Computed values

We ran r²SCAN+rVV10 on an unsupported (011) nanosheet comprising 12 cationic layers of orthorhombic Pca21-Hf0.5Zr0.5O2 (P_s along c, interleaved Hf and Zr atomic layers, each surface carrying 3 H2O and the positive one donating 1 H⁺ to the negative one, counts per 37 Å² cell) (remark: not checked against measurements; some molecules are loosely bound and turn easily; sensitive to the arrangement of H; the k-mesh can miss a band edge) and found that its bulk-based EA of the positively polarized surface is 1.49 eV.
We ran r²SCAN+rVV10 on an isolated (11-20)-oriented La2O3 film with 9 cation layers, taken from the hexagonal P-3m1 structure (Miller indices referred to a 3.9 × 3.9 × 6.1 Å cell, clean surface) (remark: not checked against measurements; the k-mesh can miss a band edge) and found that its bulk-referenced electron affinity (average of the two surfaces) is 0.15 eV.